First-principles data

B2GP-PLYP-D3(BJ)//ωB97X-D3(BJ) predicts that the gas-phase ion-pair formation e⁻ + GaCl(OiPr) → Ga(OiPr)⁺ + Cl⁻ + e⁻ (remark: not checked against measurements) has a thermodynamic threshold (T = 0 K) of 7.50 eV.
CCSD(T)//ωB97X-D3(BJ) predicts that the gas-phase dissociative electron attachment e⁻ + SiMeBr2 → SiBr2⁻ + CH3 (remark: not checked against measurements) has a thermodynamic threshold (T = 0 K) of 0.57 eV.